Computed values

| Formula | Symmetry | Case | Functional | Result |
|---|---|---|---|---|
| CuNiSrSi | R3m | (112̄0) face, thickness t = 8.1 Å | DFT-LDA | E_vac − EF 2.99 eV |
| Sc₂SbTe | R3m | (112̄0) face, thickness t = 6.0 Å | MS0 | E_vac − EF 3.78 eV |
| scandium polonide (ScPo) | P6₃/mmc | (112̄0) face, thickness t = 8.0 Å | DFT (r2SCAN) | conduction band minimum below the vacuum level 3.45 eV |
| Sn₂ZrS₄Se₂ | C2/m | - | r2SCAN+rVV10 | electron band mass 0.74 m_e |